C16H12F5NO2 (space group P21); r²SCAN+rVV10 shifted to the HSE06 gap; real part of the refractive index at 589 nm with the electric field 17° off the a axis 1.67; refractive index n along [010] at λ = 589 nm 1.69; principal index of refraction at λ = 589 nm with vibration direction 11° from c 1.91
LiAcTeO5 (space group C2/c); r²SCAN shifted to the HSE06 gap; direct-transition absorption onset at α = 1 × 10⁴ cm⁻¹ 4.93 eV; theoretical E_onset − E_g 0.38 eV; direct-transition absorption onset at α = 10 × 10⁴ cm⁻¹ 5.58 eV; absorption coefficient at 589 nm from direct transitions 0.00 per μm; ideal solar cell efficiency for a 0.5 μm thick absorber with direct absorption only 0.0 %
Cr3GeN (space group P-421m); r2SCAN (remark: metallic, and in good metals electrons carry most of the heat); bulk modulus divided by modulus of rigidity 1.94; compressional wave velocity 5.77 km s⁻¹; shear wave velocity 3.19 km s⁻¹; average elastic wave velocity v_m 3.55 km s⁻¹; Debye temperature 455 K; minimum lattice thermal conductivity κ_min 1.3 W/m-K
Ti6ON5 (space group C2/m); r2SCAN; number of 3d electrons per titanium atom in filled states 2.5; occupied Ti 3d band centre relative to E_F -3.98 eV; number of 2p electrons per oxygen atom in filled states 5.0; occupied O 2p band centre relative to E_F -6.81 eV; number of 2p electrons per nitrogen atom in filled states 4.2; occupied N 2p band centre relative to E_F -5.76 eV
CoRuGaSi (space group F-43m); r2SCAN; D(E_F) 0.28 per eV per atom
LaY2Cu2Al7 (space group R-3m); r2SCAN; D(E_F) 0.43 per eV per atom
Cu10Mn2Sb4S13 (space group I-42m); r2SCAN; maximum local spin magnetic moment μ_spin within a sphere 4.05 Bohr magnetons; average spin splitting within 1 eV below the valence band maximum 0.015 eV; splitting between spin-up and spin-down bands averaged over the bottom 1 eV of empty states 0.052 eV; E(best non-AM order) − E(best AM order) 8.2 meV per magnetic atom
Ru2Ga3 (space group I4/mmm); r2SCAN; elastic tensor component C11 318 GPa; elastic tensor component C12 139 GPa; elastic tensor component C13 130 GPa; elastic tensor component C33 295 GPa; elastic tensor component C44 64.6 GPa; elastic tensor component C66 70.2 GPa